Calculated properties

Crystal & Case & Functional & Remark & log10 of the Cu(111)/SiO2 uptake rate ratio at 150 °C & log10 of the Cu(111)/SiO2 uptake rate ratio at 250 °C \\
\hline
bare Cu(111) vs. a-SiO2 (4.1 OH/nm²) & initial uptake of tetrakis(tert-butoxo)hafnium after the inhibitor (dimethylamino)trimethylsilane (100 Pa; a full layer wherever it stays), precursor partial pressure 10 Pa & transition-state theory on r2SCAN+rVV10 (no better than guessing on published processes) & this method missed its lab check on sticking probabilities; first steps on ideal surfaces, not a film's selectivity; one patch of a glass that a learned potential made; the slab has a lower form; this approach missed its lab check on selectivity; uptake on SiO2 is rough & 29.2 & 24.9 \\